Computed values

SiO2 on 4H-SiC(11-20), Si atom (bonded to 3 O at 1.61 to 1.72 Å and 1 C at 1.79 Å; 3.0 Å from the defect's centre; 0.4 Å into the amorphous SiO2 from the interface) at Si on C's site (charge +2; 2.6 Å into the 4H-SiC from the interface) in a stack | HSE (remark: one small model of the interface; includes a wider rearrangement of the stack; atoms move off their sites) | ground-state IAO charge of Si 1.61 e